Computed values

We ran PBEsol ΔSCF on r2SCAN+rVV10 geometries on a C atom (in C9H17HfN2O3; bonded to H, 2 C and Hf; one of 5 alike) of the adsorbed product of the step O-Hf(C5H5)(NMe2)2* + O3 → O-Hf(C5H5)(NMe2)(NMeCH2-OOOH)* (earlier: HfCp(NMe2)3 binds at O-H and loses NMe2 as HNMe2) on OH-terminated α-cristobalite SiO2(101) bearing 4.9 single Si–OH groups per square nanometer (adsorbed at a surface density of 0.61 × 10¹⁴ per cm²) (remark: its lab check passed, but had no case like this; the product may have lower forms) and found that its C 1s core ionization energy (relative to the vacuum level of the surface with no adsorbate, calibrated using one experimental peak) is 290.28 eV.
We ran r2SCAN ΔSCF on r2SCAN+rVV10 geometries on a C atom (bonded to 3 H and C) of intact adsorbed EtI on clean Ru(0001) (adsorbed at a surface density of 0.99 × 10¹⁴ per cm²) (remark: its lab check passed, but had no case like this; at best metastable, as a reacted form is lower) and found that its Fermi-referenced C 1s XPS binding energy calibrated to a single measured peak is 284.83 eV.